Calculated properties

Crystal; Symmetry; Case; Theory; Remark; Surface formation energy [J/m²]; experimental value
HfO2; P42/nmc; (100) surface, 3.5 Å film; r2SCAN; -; 1.09; -
Ga₂AlBAs₄(112̄0); P3m1; thickness t = 3.8 Å; r2SCAN; doubtful: it includes the strain energy of another functional's geometry; 0.44; -
rock-salt YN; Fm-3m; (001) surface, 12.1 Å film; MACE-MPA-0+D3(BJ) (machine-learned potential); -; 1.52; -
Au3CuSn4; P-3m1; (10-10) surface, 7.4 Å film; PBEsol; -; 0.79; -
W(110); -; thickness t = 8.9 Å; rev-vdW-DF2; -; 3.65; W (Im-3m): mean surface energy 2.9 J/m² (crystal-vapor)
Na2Au3; Immm; (100) surface, 9.5 Å film; PET-MAD-S 1.6 (machine-learned potential); -; 0.66; -
W₂Mo(100); Cmmm; thickness t = 9.0 Å; r2SCAN; doubtful: it includes the strain energy of another functional's geometry; 3.37; -
TlIn; R-3m; (11-20) surface, 10.4 Å film; PBE; -; 0.32; -
ScTaRu₂Si₂(100); Pmn2₁; thickness t = 8.0 Å; r2SCAN+rVV10; doubtful: it includes the strain energy of another functional's geometry; 2.80; -
PtCuSn2; Pnnm; (010) surface, 7.0 Å film; PET-OMat-S (machine-learned potential); -; 0.80; -
Sc₂InN₃(001); Immm; thickness t = 14.4 Å; PET-MAD-S 1.6 (machine-learned potential); -; 2.87; -
WC-type NbN(112̄0); -; thickness t = 7.4 Å; PET-OMat-S (machine-learned potential); -; 2.73; -
LaScH4; R-3m; (11-20) surface, 7.3 Å film; PW91; doubtful: it includes the strain energy of another functional's geometry; 0.71; -
L11 NiCu(101̄0); -; thickness t = 4.3 Å; RPBE; doubtful: it includes the strain energy of another functional's geometry; 1.64; -
Ti₂Cu(001); I4/mmm; thickness t = 10.6 Å; PBEsol; -; 2.80; -
ZrTiO₄(100); P2₁; thickness t = 9.7 Å; PBE; doubtful: it includes the strain energy of another functional's geometry; 1.24; -
Ge₃Si₂C(100); Imm2; thickness t = 9.1 Å; PW91; doubtful: it includes the strain energy of another functional's geometry; 1.09; -
Cs₂FI(100); P4/mbm; thickness t = 8.7 Å; PET-MAD-S 1.6 (machine-learned potential); -; 0.14; -
PbFBr(100); P4/nmm; thickness t = 6.2 Å; rev-vdW-DF2; doubtful: it includes the strain energy of another functional's geometry; 0.47; -
hcp Fe(101̄0); P6₃/mmc; thickness t = 8.5 Å; revPBE; doubtful: it includes the strain energy of another functional's geometry; 3.40; Fe (α (bcc), Im-3m): mean surface energy 2.2 J/m²
MnAu2Al; Fm-3m; (110) surface, 4.5 Å film; PBE; -; 0.93; -
Ti₂SiGe(110); P2/m; thickness t = 4.5 Å; PET-MAD-S 1.6 (machine-learned potential); -; 1.34; -
NaInTe₂(101); I4/mcm; thickness t = 10.8 Å; PBE; doubtful: it includes the strain energy of another functional's geometry; 0.33; -
Fe2CoNi; Cmcm; (001) surface, 8.2 Å film; LDA; doubtful: it includes the strain energy of another functional's geometry; 2.58; -
wurtzite GaP; P63mc; (11-20) surface, 7.7 Å film; SevenNet-0 (machine-learned potential); -; 0.64; GaP (F-43m): surface energy 1.5 J/m² (single crystal, (110) face, indentation bend fracture)
Zr₂SiGe(010); P2₁/m; thickness t = 3.9 Å; rev-vdW-DF2; doubtful: it includes the strain energy of another functional's geometry; 1.93; -
GaAl₂As₂Sb(112̄0); P3m1; thickness t = 8.3 Å; PET-OMat-S+D3(BJ) (machine-learned potential); -; 0.76; -
CaCl₂(110); Fm3̄m; thickness t = 4.7 Å; rev-vdW-DF2; -; 0.34; -
rutile IrO₂(100); -; thickness t = 11.4 Å; PBE; -; 1.93; -
AgBiAsI(112̄0); R3m; thickness t = 12.5 Å; PET-OMat-S (machine-learned potential); doubtful: the cells may differ in a second way, such as a distortion that only some of them made, so their differences needn't come from the stated change; 0.07; -
InSb(110); -; thickness t = 9.3 Å; PBEsol; doubtful: it includes the strain energy of another functional's geometry; 0.43; -
NiCoB₂(001); P2₁/m; thickness t = 16.0 Å; PET-OMat-S (machine-learned potential); -; 2.09; -